Calculated properties

| Formula | Symmetry | measured | Theory | Bulk modulus [GPa] |
|---|---|---|---|---|
| BaLaTi2O5 | P4/mmm, No. 123 | - | r2SCAN+U | 154 |
| Ti3Pt5 | Ibam, No. 72 | - | DFT (r2SCAN) | 221 |
| NiPt4Ga | Cmmm, No. 65 | - | DFT (r2SCAN) | 238 |
| Cu2SiS3 | Fdd2 | - | DFT (r2SCAN) | 88 |
| La2TiPdAs2O2 | P-4m2, No. 115 | - | DFT (r2SCAN) | 87 |
| YSc2MgPt4 | R-3m, No. 166 | - | DFT (r2SCAN) | 115 |
| BaPdAuIn | R3m | - | DFT (r2SCAN) | 54 |
| GdCu2O4 | C2/c, No. 15 | - | DFT (r2SCAN) | 172 |
| Ta2Nb2C3 | C2/m, No. 12 | - | DFT (r2SCAN) | 267 |
| Bi2ZnS4 | C2/m, No. 12 | - | DFT (r2SCAN) | 31 |
| Cu2O(SeO4) | C2/m, No. 12 | - | DFT (r2SCAN) | 77 |
| ScInS2 | R3m, No. 160 | - | DFT (r2SCAN) | 44 |
| Ni2CoSbO6 | P1 | - | r2SCAN+U | 195 |
| K2Y2ZrSe6 | C2/m | - | r2SCAN+rVV10 | 35 |
| ordered SrHf0.75Zr0.25O3 | P-1, No. 2 | - | DFT (r2SCAN) | 165 |
| La4As3 | I-43d, No. 220 | - | r2SCAN+rVV10 | 68 |
| hexagonal close-packed technetium | - | bulk modulus = 278 GPa (hcp, polycrystal, 298 K) | DFT (r2SCAN) | 319 |
| Sr4Pd | I4/mmm, No. 139 | - | r2SCAN+rVV10 | 17 |
| NpO2F2 | R-3m | - | r2SCAN+rVV10 | 44 |
| ordered CaGe0.5Si0.5N2 | I-4, No. 82 | - | DFT (r2SCAN) | 138 |
| LaBiAl2O6 | Imm2, No. 44 | - | DFT (r2SCAN) | 166 |
| CaPtGe2 | Immm, No. 71 | - | DFT (r2SCAN) | 100 |
| Sr2PtCu | P21/m | - | DFT (r2SCAN) | 42 |
| Bi25FeO39 | P1, No. 1 | - | r2SCAN+U | 49 |